Calculated properties

At the DFT-PBEsol level, AuK$_5$Sb$_2$ (R-3m) shows a bulk modulus of 18 GPa.
According to MACE-MPA-0 (machine-learned potential), Co$_3$Ni$_2$Ag (P4/mmm) has a bulk modulus of 179 GPa.